silyl-transfer reaction Sn(CH₃)₄ + Si₂H₆ → Sn(SiH₃)(CH₃)₃ + SiH₃CH₃ in the gas phase / ωB97X-D3(BJ) / length of the newly formed Sn–Si bond in the first product 2.54 Å / BO_Mayer(Sn–Si) of the new bond in product 1 0.88 / Hirshfeld charge q(Sn) in the first product 0.41 e / Si-C bond length in the second product (bond formed by the reaction) 1.87 Å / BO_Mayer(Si–C) of the new bond in product 2 1.10 / net charge on Si in the second product from Hirshfeld population analysis 0.31 e